{"formula": "GaP (gallium phosphide)", "sg": "R3̄m", "case": "pressure: 4 GPa", "xc": "LDA", "hole mass (harmonic mean over directions) [m_e]": 0.233, "measured": "GaP (F-43m) at ambient pressure: hole mass 0.5 m_e (mean value)"}
{"formula": "α-cesium antimony chloride", "sg": "P321", "case": "pressure: 2 GPa", "xc": "LAK", "mean electron effective mass [m_e]": 0.53}